We ran MACE-MPA-0 (machine-learned potential) on SnSi7 (P3m1) (+3.6% uniaxial strain along [0001]) and found that its strain energy Es is 12.82 meV per atom and its σ (uniaxial, tension positive) is 4.998 GPa.